DFT results

BrKNi2P (space group I4mm), at a pressure of 3 GPa by GGA-PBE → volume 19.2 Å^3/atom
CHfNW (space group R3m) by GGA-PBEsol → volume 10.9 Å^3/atom